DFT results

protonolysis reaction SiHI2OCH3(g) + CH3OH(g) → SiI2(OCH3)2(g) + H2(g) / ωB97X-D3(BJ) / bond length r(Si–H) (reactant 1, reacting bond) 1.47 Å / Mayer bond index for the Si-H bond that reacts in the first reactant 0.95 / Si partial charge in the first reactant (Hirshfeld scheme) 0.32 e / length of the reacting H–O bond in the second reactant 0.96 Å / BO_Mayer(H–O) of the reacting bond in reactant 2 0.98
EtSH adsorbed on GaN(0001), with H on three in four of the top Ga atoms, coverage 0.95 per nm², intact / HSE06-D3//r2SCAN+rVV10 (remark: not checked against measurements; the slab has an unscreened polarization field) / E_ads (negative for stable adsorption) -1.54 eV
cubic gallium(III) antimonide, C_Sb, charge -1 / r2SCAN + T-matrix (remark: not checked against measurements; the defect's scattering is probably a little low; a charged defect's resonance can depend on the cell's size) / lowest phonon scattering resonance frequency (sharp or broad) from phase-shift analysis 2.6 THz
clean GaN(000-1)-2×2 with Ga adatoms, neutral S atom on N's site, 1.05 nm² cell / rev-vdW-DF2//r2SCAN+rVV10 (remark: r2SCAN+rVV10 missed its lab check; the polar slab has an unscreened field; the reference has a trapped carrier, so it depends on that one's depth) / segregation energy to an adatom-bearing site of the outermost atomic layer from the fifth (negative values favor segregation) -1.59 eV / ΔE(5 → 1, threefold site) for segregation between atomic layers (negative if favourable) -1.64 eV / third-atomic-layer segregation energy referenced to the fifth atomic layer (negative if exothermic) -1.08 eV